{"compound": "AsTe2", "space_group": "No. 164", "system": "(11-20) face, film thickness 14.5 Å", "method": "PBEsol", "electron work function [eV]": 4.8}
{"compound": "Nb3WMo6", "space_group": "P21/m", "system": "(010) surface, 6.7 Å film", "method": "PBEsol", "electron work function [eV]": 4.7}
{"compound": "AlGe2Pt7", "space_group": "No. 139", "system": "(100) face, film thickness 6.0 Å", "method": "HSE06", "electron work function [eV]": 5.0}
{"compound": "B2 iron monosilicide", "system": "(110) face, film thickness 17.4 Å", "method": "HSE06", "electron work function [eV]": 5.0}